phosphosilicate glass (P/Si molar ratio 0.125, simulated as Si32P4O74), reaction Si-O + H2 → Si-H + H-O of one molecule with one Si-O bond, reactant geometry with the molecule by one typical bond, r(Si–O) = 1.62 Å, θ(Si–O–Si) = 148°, CN(attacked Si) = 4 O, CN(leaving O) = 2 Si by r²SCAN+rVV10 (remark: the glass is a bond-switching model) -> QTAIM charge of the attacked Si center 3.28 e, atoms-in-molecules (AIM) net charge of the leaving oxygen -1.65 e, atoms-in-molecules (AIM) net charge of the molecule's attacking hydrogen -0.02 e, atoms-in-molecules (AIM) net charge of the transferred hydrogen 0.02 e
hcp Ru(0001) / C11b Re2Al(103) junction, stacking listed from the bottom, 18:6 coincidence supercell, up to 2.8% strain, close-packed rows aligned by r2SCAN (remark: this method missed its lab check; an idealized interface; it has moments that may be an artifact; a lower structure may exist) -> W_adh, Re2Al on Ru 5.17 J/m^2
Cl on the Ni site at the Σ11 (113)[1-10] symmetric tilt grain boundary in fluorite NiSi2, X_Ni substitutional at the GB, distance to GB plane 0.5 Å, one X atom per 0.72 nm² by r2SCAN (remark: not checked against measurements; the solute relaxes over 1 Å off that site) -> segregation energy relative to a substitutional site in bulk NiSi2 (negative = favorable segregation) -2.61 eV
the gas-phase reaction TiCp(NEtMe)3 → TiCp(NEtMe)2 + NEtMe by a collision-limit estimate on ωB97M(2)//PBE0-D3(BJ) (remark: not checked against measurements) -> maximum possible log10 k∞ at 200 °C, k∞ in s⁻¹ -11.3, maximum possible log10 k∞ at 300 °C, k∞ in s⁻¹ -5.7, maximum possible log10 k∞ at 400 °C, k∞ in s⁻¹ -1.8
product complex of the gas-phase reaction HfCpCl3 + SiH(OSiH3)3 → Hf(Si(OSiH3)3)Cl3 + CpH, singlet; second reactant: a molecular model of a hydride; surface modeled: silica by r²SCAN-D4//ωB97X-D3(BJ) (remark: not checked against measurements) -> enthalpy relative to the separated reactants at 298 K 182.2 kJ mol⁻¹
polar orthorhombic (Pca21) Hf0.5Zr0.5O2 with Ca on 3.12% of the cation sites and compensating vacancies on 1.56% of the O sites, (111) film at +2% biaxial strain, one quasi-random Zr16Hf15CaO63 cell, single domain, axis 1 the long one and 3 along the polarization as counted from fluorite by r²SCAN+rVV10 (remark: not checked against measurements) -> elastic stiffness constant C11 300 GPa, elastic stiffness constant C22 373 GPa, elastic stiffness constant C33 376 GPa, elastic stiffness constant C23 117 GPa, elastic stiffness constant C13 87 GPa, elastic stiffness constant C12 115 GPa
hydrogen transfer to the surface (SiH4* → SiH3* + H*) on Si-terminated C54-TiSi2(111) with an initial Cl adatom density of 10.3 nm⁻², cell cross-section 1.36 nm^2 by harmonic transition-state theory on r²SCAN+rVV10//rev-vdW-DF2 (remark: the same calculation in rev-vdW-DF2 missed its lab check on clean surfaces' barriers; the surface itself rearranges; the layer rearranges into a lower form than its reference; the layer has a lower arrangement that the search missed; counts from the reactant's rearranged layer; the top may be too high, as its layer is in a higher form than the reactant's; may include a further rebuilding of the surface) -> base-10 logarithm of the forward reaction rate constant in s⁻¹ at 200 °C 0.8, base-10 logarithm of the forward reaction rate constant in s⁻¹ at 300 °C 2.5, base-10 logarithm of the forward reaction rate constant in s⁻¹ at 400 °C 3.6
Si(111) surface with each topmost Si atom bonded to one H atom, etch step (*Si)Si(OH)3 + HF(g) → *SiH + SiF(OH)3(g) (HF breaking the last Si-Si back bond), supercell cross-section 1.15 nm² by transition-state theory on RPBE//r²SCAN+rVV10 (remark: r2SCAN+rVV10 missed its lab check on barriers) -> log10 of the forward rate per vacant site (s⁻¹) from the gas at a reactant partial pressure of 1 Torr and 25 °C -20.4, log10 of the forward rate per vacant site (s⁻¹) from the gas at a reactant partial pressure of 1 Torr and 250 °C -10.8, log10 of the forward rate per vacant site (s⁻¹) from the gas at a reactant partial pressure of 1 Torr and 600 °C -5.7, log10 of the elementary-step rate constant in s⁻¹ from the adsorbed state at T = 25 °C -14.0, log10 of the elementary-step rate constant in s⁻¹ from the adsorbed state at T = 250 °C -2.9
antipolar Pbca phase of HfO2 with Ca substituted on 3.12% of the cation sites and 1.56% of the O sites vacant for charge compensation, polar-phase (111) in-plane lattice, ε∥ = -3%, this phase in its lowest-energy epitaxial orientation, single quasirandom Hf31CaO63 supercell by PBEsol (remark: not checked against measurements) -> pseudocubic short-axis length 4.948 angstrom, intermediate pseudocubic lattice parameter 5.020 angstrom, longest pseudocubic lattice parameter 5.167 angstrom
hydroxylated α-cristobalite SiO2(101) (single silanols, 4.9 OH/nm²), band of the antisymmetric Si-C stretch of CH3 bonded to Si (mixed with the rock of CH3 bonded to Si; skeletal bend at Si bonded to two C, N and O; one mode per cell) at the reacting site after the step O-H* + SiMe2(NMe2)2 → O-SiMe2(NMe2)* + HNMe2, supercell cross-section 1.6 nm² by r²SCAN+rVV10 (remark: the product may have lower forms) -> mean length of the bonds involved in the stretch 1.852 angstrom, Cartesian harmonic force constant k coupling the two atoms along their bond 15.7 eV/Å², relative contribution of the named vibration to the band 49 %
amorphous indium gallium zinc oxide with an atomic ratio of In:Ga:Zn = 1:2:1, Ga atom (with a share of the trapped electrons; neighbours O at 1.89, 1.94, 1.95 and 2.07 Å; nearest metal In at 2.75 Å; 1.75 Å from the defect) at an O vacancy (charge 0; the missing O was bonded to 1 In and 2 Ga; nearest metals In at 1.6 Å, Ga at 1.7 Å, Ga at 2.1 Å, Ga at 3.5 Å and Ga at 3.7 Å) by r2SCAN (remark: not checked against measurements; a learned potential made the glass; with the core hole its sign may differ) -> Ga 1s binding energy shift without final-state effects, relative to the Ga average in the defect-free film 0.14 eV, Ga 1s BE shift (initial state only, same atom, defective minus pristine) 0.20 eV
(Mg, Sn)-codoped w-GaN with Mg on 4.17% and Sn on 4.17% of cation sites, stress-free, Ga44Mg2Sn2N48 SQS supercell, one configuration, monodomain by LDA (remark: the same calculation in r2SCAN+rVV10 missed its lab check) -> piezoelectric coefficient d33 3.2 pm/V, piezoelectric coefficient d31 -1.7 pm/V, piezoelectric coefficient d15 -3.7 pm/V, d33,f with in-plane substrate clamping, along c 2.30 pm/V